* Ca₂Pd₄As₃ (I-4m2, tetragonal): r²SCAN unscreened Drude plasma energy 3.46 eV, smallest principal value of unscreened ħω_p 2.29 eV, ħω of the lowest plasmon 14.04 eV, plasmonic figure of merit −ε′/ε″ at 633 nm 0.20, absorptance averaged over the solar spectrum in the opaque limit 48 %, daylight transmittance of a 10 nm film 36 %
* FeIr₂ (P-3m1, trigonal): r²SCAN stiffness coefficient c11 521 GPa, stiffness coefficient c12 167 GPa, stiffness coefficient c13 165 GPa, stiffness coefficient c33 524 GPa, stiffness coefficient c44 106 GPa, stiffness coefficient c14 -34.8 GPa
* Cr₃W(PO₄)₆ (P1, triclinic): r2SCAN+U energy above hull (E_hull) 28 meV per atom, crystallographic density Dx 3.52 g/cm³
* CrVMoO₇ (P-1, triclinic): r2SCAN+U average net Bader charge per Cr atom 1.99 e, average net Bader charge per V atom 2.32 e, average net Bader charge per Mo atom 2.79 e, average net Bader charge per O atom -1.01 e
* LiTlPbCl4 (P21/m): HSE06 theoretical E_gap 4.5 eV
* Y₅Sb₄S (Immm, orthorhombic): r2SCAN+rVV10 worst-axis ρ0λ 46.8 ×10⁻¹⁶ Ω m²
* Li₂Cd₂O₃ (C2/m, monoclinic): r²SCAN enthalpy of formation -1.5 eV/atom
* Cu₂Cr₃TiSe₈ (R-3m, rhombohedral): r²SCAN Cu magnetic moment -0.09 μB, Cr magnetic moment 2.89 μB, Ti magnetic moment 0.06 μB